| crystal | space group | system | method | remark | result |
|---|---|---|---|---|---|
| (10-10)-oriented CoRh2 surface | P-3m1 | 6.8 Å film | DFT (r2SCAN) | - | average nearest-neighbor distance 2.505 Å; slab thickness between the outermost nuclei 5.958 Å; shortest interatomic contact 2.343 Å |
| (101)-oriented Al2Cu4Y surface | I4/mmm | 7.9 Å film | DFT (r2SCAN) | - | average nearest-neighbor distance 2.492 Å; slab thickness between the outermost nuclei 6.190 Å; shortest interatomic contact 2.362 Å |
| TaHf3S2Se6 | P2/m | sheet, 2 layers | r2SCAN+D3(BJ) | - | average nearest-neighbor distance 2.582 Å; z_max − z_min of the atomic positions 9.419 Å; average spacing between neighboring layers 6.163 Å |
| YAgS2 | P-421m | (001) surface, 8.2 Å film | hybrid DFT (HSE06) | - | average nearest-neighbor distance 2.598 Å; slab thickness between the outermost nuclei 6.389 Å; shortest interatomic contact 2.580 Å |
| (010)-oriented AlPd2Sr surface | Pmmn | 6.9 Å film | DFT (r2SCAN) | - | average nearest-neighbor distance 2.678 Å; slab thickness between the outermost nuclei 5.925 Å; shortest interatomic contact 2.509 Å |
| (100)-oriented TlFe2Se2 surface | I4/mmm | 7.2 Å film | DFT (PBEsol) | - | average nearest-neighbor distance 2.512 Å; slab thickness between the outermost nuclei 5.836 Å; shortest interatomic contact 2.307 Å |
| TiTaW2 | F-43m | (110) surface, 11.2 Å film | DFT (r2SCAN) | - | average nearest-neighbor distance 2.695 Å; slab thickness between the outermost nuclei 9.099 Å; shortest interatomic contact 2.637 Å |
| (100)-oriented InPd7Sb2As2 surface | C2/m | 8.1 Å film | DFT (r2SCAN) | - | average nearest-neighbor distance 2.537 Å; slab thickness between the outermost nuclei 7.577 Å; shortest interatomic contact 2.400 Å |
| (110)-oriented GaFeMn2 surface | Fm-3m | 8.2 Å film | DFT (PBEsol) | - | average nearest-neighbor distance 2.445 Å; slab thickness between the outermost nuclei 6.159 Å; shortest interatomic contact 2.375 Å |
| SrRhO6I | P312 | (11-20) surface, 10.4 Å film | hybrid DFT (HSE06) | - | average nearest-neighbor distance 1.923 Å; slab thickness between the outermost nuclei 10.10 Å; shortest interatomic contact 1.727 Å |
| double perovskite Ba2NaO6I | - | - | DFT (PBEsol) | doubtful | average nearest-neighbor distance 2.166 Å |
| (001)-oriented In2RhBa surface | Cmcm | 8.0 Å film | DFT (r2SCAN) | - | average nearest-neighbor distance 2.775 Å; slab thickness between the outermost nuclei 6.811 Å; shortest interatomic contact 2.682 Å |